Calculated properties

| Compound | Space group | Functional | Result |
|---|---|---|---|
| Ga2Al3B3N8 | Pm | GGA-PBEsol | mean bond length at the Ga site for 4-fold coordination 1.930 Å |
| tetragonal GaIn2 | I4/mmm | GGA-PBEsol | formation energy 0.02 eV/atom |